{"formula": "Nb2Ru3IrCo2", "sg": "Pmm2", "xc": "r2SCAN meta-GGA", "electronic DOS in a window of about ±0.2 eV centered on the Fermi energy [states/eV per atom]": 0.919}
{"formula": "C4H7BrClNS2", "sg": "Cc", "case": "P = 2 GPa", "xc": "PBEsol+D3(BJ)", "theoretical band gap Eg [eV]": 2.32}
{"formula": "Ti4FeC2N3", "sg": "R3m", "xc": "DFT (PBEsol)", "theoretical band gap Eg [eV]": 0.00}
{"formula": "CuIr7", "sg": "Fm-3m", "xc": "GFN1-xTB (tight binding)", "atomic volume [Å^3/atom]": 15.0}
{"formula": "FeBi2", "sg": "I4/mcm", "case": "collinear uudd ordering", "xc": "DFT-LDA", "net spin moment [μB per atom]": 0.00}
{"formula": "Ti5In", "sg": "Cmmm", "case": "+1.5% strain applied along the [010] axis", "xc": "AM05", "theoretical band gap Eg [eV]": 0.00}
{"formula": "Pb2AgCuS2F2", "sg": "P-4m2", "xc": "HSE12", "theoretical band gap Eg [eV]": 2.42}
{"formula": "NbAg4", "sg": "R-3m", "xc": "HSE06 hybrid DFT", "electronic DOS in a window of about ±0.2 eV centered on the Fermi energy [states/eV per atom]": 0.393}